With DFT (r2SCAN), we obtain for MgCo2IrC (P4/mmm, No. 123) a field gradient's asymmetry (Co) of 0.85. Calculations on Ca3MgAu6Ge4 (Imm2, No. 44) with DFT (r2SCAN) yield a field gradient's asymmetry (Mg) of 0.04. With DFT (r2SCAN), we obtain for Ni4PdPt (Pmmm, No. 47) a field gradient's asymmetry (Pd) of 0.27, a field gradient Vzz (Pt) of -9.06 ×10²¹ V/m² and a field gradient's asymmetry (Pt) of 0.62. With DFT (r2SCAN), we obtain for Ta2AuAl (Pmmm, No. 47) a field gradient's asymmetry (Ta) of 0.07, a field gradient Vzz (Au) of -20.0 ×10²¹ V/m² and a field gradient's asymmetry (Au) of 0.61. With DFT (r2SCAN), we obtain for Sc5ZrAu6 (Immm, No. 71) a field gradient's asymmetry (Zr) of 0.25. With r2SCAN+rVV10, we obtain for Ag6SnTe4 (Fmm2) a field gradient's asymmetry (Sn) of 0.39. With DFT (r2SCAN), we obtain for SrLaAuSi3 (Fmmm) a field gradient's asymmetry (La) of 0.01. With r2SCAN+U, we obtain for Ba2MnTeO6 (Fm-3m, No. 225) a field gradient's asymmetry (Ba) of 0.00 and a field gradient Vzz (Mn) of -0.01 ×10²¹ V/m². With DFT (r2SCAN), we obtain for LaY2Mg3RhIr2 (Amm2, No. 38) a field gradient's asymmetry (La) of 0.59. Calculations on CoIrPt14 (Amm2) with DFT (r2SCAN) yield a field gradient's asymmetry (Co) of 0.69, a field gradient Vzz (Ir) of 2.52 ×10²¹ V/m² and a field gradient's asymmetry (Ir) of 0.81. Calculations on Nb14WAu (Cmmm, No. 65) with DFT (r2SCAN) yield a field gradient's asymmetry (W) of 0.09, a field gradient Vzz (Au) of -8.37 ×10²¹ V/m², a field gradient's asymmetry (Au) of 0.39, a quadrupole coupling size (Au) of 111 MHz and a highest NQR line (Au) of 56.7 MHz. With DFT (r2SCAN), we obtain for MgCu5Au6 (Immm, No. 71) a field gradient's asymmetry (Mg) of 0.03. With DFT (r2SCAN), we obtain for Ba2AgAu4In3 (P-4m2, No. 115) a field gradient's asymmetry (Ba) of 0.17. With DFT (r2SCAN), we obtain for TiTaMn2Ir2Al2 (P-4m2, No. 115) a field gradient's asymmetry (Ta) of 0.65. Calculations on Cr2CoIr8 (C2/m, No. 12) with DFT (r2SCAN) yield a field gradient's asymmetry (Co) of 0.37. With DFT (r2SCAN), we obtain for RhPt3B (Immm) a field gradient's asymmetry (Rh) of 0.72. With r2SCAN+rVV10, we obtain for Ba2GaGeAs (Pmmn) a field gradient's asymmetry (Ge) of 0.45. With DFT (r2SCAN), we obtain for Au2SnBi (Pm) a field gradient's asymmetry (Bi) of 0.50. With r2SCAN+rVV10, we obtain for the 119Sn Mössbauer effect in SnGe2Te3 (Immm, No. 71) a field gradient's asymmetry (Sn) of 0.07.